{"compound": "rhombohedral ordered In0.75Al0.25Sb0.375As0.625", "space_group": "#160", "system": "at a pressure of 1 GPa", "method": "PBEsol", "mean atomic volume [Å^3/atom]": 28.7}
{"compound": "hexagonal TaPb2", "space_group": "#180", "method": "r2SCAN", "average DOS within approximately ±0.2 eV of the Fermi level [states/eV per atom]": 0.466}
{"compound": "monoclinic Ba3Ga4Ge2", "space_group": "#12", "system": "in the Ba3Ga4Si2 lattice", "method": "r2SCAN", "average DOS within approximately ±0.2 eV of the Fermi level [states/eV per atom]": 0.391}
{"compound": "hexagonal MnRuGe", "space_group": "#194", "method": "LDA", "average DOS within approximately ±0.2 eV of the Fermi level [states/eV per atom]": 0.567, "spin polarisation near the Fermi level [%]": 2.37, "largest on-site spin moment [μ_B]": 2.448, "magneto-crystalline anisotropy energy per atom (positive values indicate an easy axis) [meV/atom]": -0.014, "MCA energy density (+ easy axis, − easy plane) [MJ/m³]": -0.172, "orbital moment of the most magnetic element [μ_B]": 0.019}